Calculations on an O vacancy (charge +1; the missing O was bonded to 2 In, 1 Ga and 1 Zn; nearest metals Zn at 1.8 Å, In at 2.0 Å, Ga at 2.1 Å, In at 3.1 Å and Ga at 3.6 Å) in a-InGaZnO4 cooled at a rate of 3 × 10¹² K/s with hybrid DFT (HSE06) (remark: not checked against measurements; a learned potential made the glass; it may ionize in a larger cell) yield a relative energy E_rel (zero at the mean of the two neighboring charge states, positive for a never-stable form) of 1.39 eV.